1. gaseous GeI4, name: germanium tetraiodide: ωB97M-V//ωB97X-D3(BJ) ionisation energy (vertical) 9.56 eV
2. fully passivated Si(100)-2×1 with one NH2 on each dimer atom along one side of the row and one H on each along the other, band of the scissor of NH2 bonded to Hf and Si (one mode per cell) at the reacting site after the step N-H* + HfCl4 → N-HfCl3* + HCl, 1.2 nm² per periodic cell: rev-vdW-DF2 (remark: not checked against measurements; the product may have lower forms) IR band intensity per simulation cell (electric field along the surface normal) 1.0 km/mol
3. amorphous InGaZnO4 with a low mass density of 5.24 g cm⁻³, Zn atom (neighbours O at 1.90, 1.95, 2.07 and 2.11 Å; H at 1.77 Å; nearest metal Ga at 2.91 Å; 1.77 Å from the defect) at interstitial H (charge 0; as H on metal; nearest metals Zn at 1.8 Å, In at 2.4 Å, Zn at 2.6 Å, In at 2.7 Å and Zn at 2.8 Å): HSE06 on r2SCAN geometries (remark: a learned potential made the glass; the structure isn't a minimum in HSE06; the isotropic part lacks core polarization; this form is never the stable one in HSE06) a_iso(⁶⁷Zn) -77.4 MHz, smallest-magnitude principal component of the zinc-67 hyperfine interaction -62.9 MHz, principal value of A(⁶⁷Zn) with the second-largest magnitude -74.0 MHz, largest-magnitude principal value of the ⁶⁷Zn hyperfine tensor -95.2 MHz
4. wurtzite AlN with 27.1% Sc on the cation sublattice, (0001) film, biaxial strain ε = -1%, one quasi-random cation arrangement in an Al35Sc13N48 cell: LDA (remark: not checked against measurements) ε_11^S (static, ⊥ c) 9.39, κ_33 (static, fixed strain) 12.04
5. an isolated pair of neutral H and Ge atoms, lowest electronic state found, relative to the separate atoms: scalar-relativistic ωB97M-V (remark: not checked against measurements) two-body interaction energy at 1.2 Å separation -1.049 eV, two-body interaction energy at 1.3 Å separation -2.063 eV
6. short-circuited Ru(0001)/Hf0.5Zr0.5O2(111)/Ru(0001) capacitor with a polar Pca2_1 film, 6 cation planes thick, ordered alloy, hcp Ru strained to fit the film, abrupt single-domain model, polarization counted from cubic fluorite, with 1 O removed for each outermost cation at its top interface, polarized toward the top interface: PBEsol on r2SCAN+rVV10 geometries (remark: not checked against measurements; includes any change in the interface's reconstruction) energy relative to the stoichiometric interface (O2 reference at 0 K, uncorrected) 4.04 eV per O removed
7. amorphous mixed oxide of indium, gallium and zinc in the atomic proportions 1:2:1, O atom (neighbours Ga at 1.83 Å (which has 4 O), Ga at 1.85 Å (4 O), Zn at 1.99 Å (5 O); 2.86 Å from the defect) at an O vacancy holding one H (charge +1; as H on metal; the missing O was bonded to 1 In, 2 Ga and 1 Zn; nearest metals Zn at 1.9 Å, In at 2.0 Å, Ga at 2.4 Å, Ga at 2.9 Å and Ga at 3.2 Å): r²SCAN (remark: not checked against measurements; a learned potential made the glass; includes a lasting rearrangement of the glass; without the cell's charged background, about 0.2 eV higher per unit of positive charge; with the core hole its sign may differ) initial-state contribution to the O 1s binding energy shift from the average over O atoms in the defect-free film 0.39 eV, initial-state O 1s core-level shift (CLS) from the same atom's binding energy in the pristine structure 0.30 eV
8. electron-impact ion-pair formation from gas-phase BF3(OH2) giving BF2(OH2)⁺ and F⁻: CCSD(T)//ωB97X-D3(BJ) (remark: not checked against measurements) thermochemical threshold at 0 K 9.78 eV
9. pristine iridium (111) substrate, C atom (bonded to 3 H and Si; one of 3 alike) of intact adsorbed SiMe3(NMe2), adsorption density 0.98 nm⁻²: RPBE ΔSCF on r2SCAN+rVV10 geometries (remark: its lab check passed, but had no case like this) C 1s core-level binding energy (CLBE, Fermi-level reference, aligned to one measured peak) 283.81 eV
10. aqueous H2O2 oxidation of the Si–H bond in the SiGe model cluster Si(GeH3)(SiH3)2–H, 3 additional explicit water molecules, 1 M etchant, single-step oxidation: LC-ωPBE-D3(BJ)/SMD//B3LYP-D4 (remark: this method missed its lab check; B3LYP-D4 and ωB97M-V disagree, so the saddle may be misplaced) Δ‡G at 25 °C (greatest increase from the reactants or any preceding local minimum) 204.3 kJ mol⁻¹, per-bond log10 TST rate (rate in s⁻¹) for 1 M etchant at T = 25 °C -23.0
11. gas-phase dissociation MoCl3(PMe3)⁻ → MoCl2(PMe3)⁻ + Cl: ωB97M-V//ωB97X-D3(BJ) (remark: not checked against measurements; a ground state's spin is unsure) fragmentation energy at 0 K 4.98 eV
12. zinc-blende-type Al0.83Sc0.17N alloyed with La at a cation fraction of 8.33%, zero stress, one Al36Sc8La4N48 special quasirandom structure (SQS): r2SCAN+rVV10 mean atomic charge of Al from Bader analysis 2.48 e, mean atomic charge of Sc from Bader analysis 1.86 e, mean atomic charge of La from Bader analysis 1.78 e, mean atomic charge of N from Bader analysis -2.32 e
13. (La,Y):HfO2, tetragonal P42/nmc, 6.25% La plus 6.25% Y cation-site substitution with compensating vacancies on 3.12% of O sites, zero stress, one Hf28La2Y2O62 special quasirandom structure (SQS): r²SCAN (remark: not checked against measurements; the tetragonal cell is distorted, and is tetragonal only on average) ⟨ε_∞⟩ 4.64
14. amorphous SiO2 film surface with an areal OH density of 4.1/nm², reaction O-H* + Ru(C6H6)(chd) → O-Ru(C6H6)(chd·H)* (Ru(C6H6)(chd) = (benzene)(1,3-cyclohexadiene)ruthenium) at a full inhibitor layer of bis(dimethylamino)dimethylsilane (bound by SiMe2(NMe2)2 + H* → SiC4H12N* + C2H7N; 2.1 per nm²), less one molecule per cell,, supercell area 1.45 nm², p_gas = 10 Pa: transition-state theory on optB88-vdW//r2SCAN+rVV10 (remark: not checked against measurements; from a constrained structure, not a true saddle; one patch of a glass that a learned potential made; the reference layer relaxed to a lower form; the slab has a lower form; with estimated vibrations) Arrhenius activation energy for reaction from the adsorbed state (250 °C) 1.87 eV, decadic logarithm of the rate coefficient in s⁻¹ for reaction out of the adsorbed state at 250 °C -5.5, log10 k_r (reverse reaction, k_r in s⁻¹) at 250 °C 0.6, log10 of the site-normalized forward reaction rate in s⁻¹ at 250 °C, treating the reaction as irreversible -9.9
15. amorphous In-Ga-Zn oxide (In:Ga:Zn = 3:1:2), Zn atom (bonded to 4 O at 1.96 to 2.02 Å), defect-free, quenched sample 1: HSE06 on r2SCAN geometries (remark: such values missed their lab check; a learned potential made the glass) ⁶⁷Zn quadrupole coupling constant (C_Q) -8.1 MHz
16. clean cubic TaN(100) in a distorted geometry, reacted HF (split into F (on Ta) and H (on Ta)), adsorption density 0.65 nm⁻²: r2SCAN on r2SCAN+rVV10 geometries (remark: the thin slab distorts; the surface is metastable, as it has a lower form; other products may be lower) WF after adsorption 3.76 eV